DFT results

Formula, Space group, Theory, Theoretical excess of the optical onset over the energy gap [eV], Direct optical absorption onset E_onset at 10 μm⁻¹ [eV], Absorption coefficient at 589 nm from direct transitions [per μm], Photovoltaic efficiency limit of a 0.5 μm film from direct optical transitions [%]
BaSr3Ge2, Pmc21, r²SCAN shifted to the HSE06 gap, 0.05, 1.47, 55, 14.9
hexagonal VS₂, P6₃mc, r²SCAN+rVV10 shifted to the HSE06 gap, 0.25, 1.33, 21, 17.1
rhombohedral RuIn₃K₄O₈, R3̄m, r²SCAN shifted to the HSE06 gap, 0.14, 4.59, 0.00, 7.4
Tl3USb3S8, R-3m, r²SCAN+rVV10 shifted to the HSE06 gap, 0.48, 2.01, 12, 18.5
MnThTe3, Cmcm, r²SCAN+rVV10 shifted to the HSE06 gap, 0.87, 2.00, 14, 10.5
TlBaSrYCu2O7, Pm, r²SCAN shifted to the HSE06 gap, 0.59, 3.12, 0.00, 4.8
Ra3SrTe4, Cmmm, r²SCAN+rVV10 shifted to the HSE06 gap, 0.26, 3.08, 0.00, 7.8
rhombohedral LiGe₃SbTe₅, R3m, r²SCAN shifted to the HSE06 gap with spin–orbit coupling, 0.09, 1.19, 100, 21.4
monoclinic Re₃Na₂S₆, C2/c, r²SCAN shifted to the HSE06 gap, 0.19, 2.85, 0.00, 11.8
triclinic MgV₂O₁₀P₂, P1, r²SCAN+U shifted to the HSE06 gap, 0.14, 4.45, 0.00, 8.9
rhombohedral RhPb₄Sb₃O₁₃, R3m, r²SCAN shifted to the HSE06 gap, 1.36, 3.80, 0.42, 12.4
triclinic PuHgRb₂Cl₆, P1̄, r²SCAN+rVV10 shifted to the HSE06 gap, 0.08, 1.42, 0.32, 25.2
rhombohedral Tl₆TeO₆, R3̄, r²SCAN shifted to the HSE06 gap, 0.14, 2.97, 0.00, 9.3
tetragonal TiRb₂Cl₄, I4/mmm, r²SCAN+U+rVV10 shifted to the HSE06 gap, 1.09, 4.61, 0.00, 1.2
orthorhombic AmICl, Pnma, r²SCAN+rVV10 shifted to the HSE06 gap, 0.16, 3.09, 0.00, 15.5
monoclinic Pu₃Ba₄NaO₁₂, C2/m, r²SCAN shifted to the HSE06 gap, 0.28, 3.32, 0.00, 5.0